Simulation summary

compound & space group & system & method & result \\
\hline
Ba2Mg2Te3Se & Pm & - & TASK & calculated bandgap energy 2.77 eV \\
SnO₂ & Pbca, no. 61 & (001) in-plane biaxial strain of +0.5% & optPBE-vdW & E_strained − E_unstrained 0.446 meV atom⁻¹; half-trace of the in-plane stress tensor (compression negative) 1.472 GPa \\
C₂F₄ & P2₁/c, no. 14 & pressure: 1 GPa & DSH & calculated direct gap Eg,dir 9.895 eV \\
AlIn₂N₃ & I4̄m2, no. 119 & (001) in-plane biaxial strain of +1.5% & r2SCAN-L & calculated bandgap energy 0.62 eV \\
Ti2ZrS4Se2 & P3m1 & +1% biaxial strain in the (0001) plane, other dimensions held & r2SCAN+D3(BJ) & E_strained − E_unstrained 2.021 meV atom⁻¹; half-trace of the in-plane stress tensor (compression negative) 1.568 GPa \\
HgZnCu₂La & F222, no. 22 & - & PET-OMat-S (machine-learned potential) & average volume per atom 20.0 Å3/atom \\
Sn₂Pb₄SeSTe₄ & C2, no. 5 & - & HSE & mean Se–neighbor distance (6 nearest neighbors) 3.116 Å; mean S–neighbor distance (6 nearest neighbors) 3.047 Å \\
Be₂Cd₂S₃Se & R3m, no. 160 & uniaxially strained by -1% along [11̄00] & GGA-PBEsol & average volume per atom 19.8 Å3/atom \\